| formula | space group | case | method | remark | result |
|---|---|---|---|---|---|
| gas-phase reaction MoO(OtBu)4 → MoO(OtBu)3 + OtBu | - | - | a collision-limit estimate on PBE0-D3(BJ) | not checked against measurements | upper bound on log10(k∞/s⁻¹) at 200 °C -4.0; upper bound on log10(k∞/s⁻¹) at 300 °C 0.4; upper bound on log10(k∞/s⁻¹) at 400 °C 3.5 |
| hydrogenated amorphous SiC with 42 atomic percent hydrogen (simulated as Si₄₀C₄₄H₆₀) | - | reaction Si-H + HF → Si-F + H2 of one molecule with one Si-H bond, for a single 1.49 Å bond chosen for its low-energy transition state, bond lengths at the attacked atom Si–H 1.49 Å and Si–C 1.85, 1.93 and 1.97 Å, departing H bound to 1 Si | PBE0-D3(BJ) on r2SCAN+rVV10 geometries | barely checked against measurements; the glass is a bond-switching model; probably about 0.2 eV too low, to judge by coupled cluster on molecules | E_TS (vs. free gas + empty glass) 1.04 eV; activation energy relative to the molecule's lowest-energy state next to the bond 1.28 eV |
| 4H-silicon carbide | - | oxygen-carbon pair (Oᵢ–Cᵢ), 4H polytype, charge +1, Cs symmetry, local vibrational mode: the highest of 4, mainly a stretch of C-C | PBEsol at r2SCAN's lattice | - | ω_harm 1426 1/cm |
| a-InGaZnO₄ (cooling rate 3 K/ps) | - | O atom (bonded to 2 In, 1 Ga and 1 Zn at 1.90 to 2.31 Å), defect-free, melt-quenched sample 5 | r²SCAN | such values missed their lab check; a learned potential made the glass; the sign means little, as η is near 1 | C_Q(¹⁷O) 3.03 MHz; η (EFG) 0.90 |
| ZrSi2 | Cmcm | interstitial P | r²SCAN | a host atom left its site as it relaxed | Ω_rel (supercell size: 216 sites) 15.7 Å^3; minimum interatomic distance between the defect atom and Si 2.35 angstrom; Bader charge of the P defect atom -1.33 e |
| DB_As (back bonds to two Ga) near the interface between Al₂O₃ and (001)-oriented GaAs with As termination | - | 0.7 Å into the GaAs from interface 1, the upper As-terminated (001) face of GaAs against Al2O3, total charge 0, reaction: among the atoms of As• + HF, a step that breaks As-As, O-Al and F-H and forms As-H, As-As and Al-F | RPBE | one path at one site in one model; may include a change elsewhere in the stack; the start was held apart, and is no minimum; not checked against measurements | E_IS relative to neutral DB + HF(g) 0.31 eV |
| elementary step BBB* → B2* + B* at the Co/Si-terminated (100) surface of CoSi | - | - | optB88-vdW//rev-vdW-DF2 | the same calculation in rev-vdW-DF2 missed its lab check; the surface itself rearranges; an adsorbed atom has sunk below the surface; the saddle has no imaginary mode on a rigid slab | barrier height from the adsorbed reactant to the transition state 0.87 eV |
| AlN (wurtzite), Sr content 8.33% and Hf content 8.33% of cation sites | - | fully relaxed, single Al₄₀Sr₄Hf₄N₄₈ SQS | r²SCAN | - | stiffened longitudinal acoustic velocity along c 8.61 km s⁻¹ |